First-principles data

r2SCAN-D4//ωB97X-D3(BJ) predicts that the ZrF(OH) + F⁻ channel of DEA to gaseous ZrF₂(OH) (remark: not checked against measurements; a ground state's spin is unsure) has a reaction threshold energy from thermochemistry at 0 K of 3.64 eV.

CCSD(T)//ωB97X-D3(BJ) gives the gas-phase ion-pair formation e⁻ + TeCl(OiPr) → TeCl⁻ + OiPr⁺ (rearranged) + e⁻ (remark: not checked against measurements) a reaction threshold energy from thermochemistry at 0 K of 5.75 eV.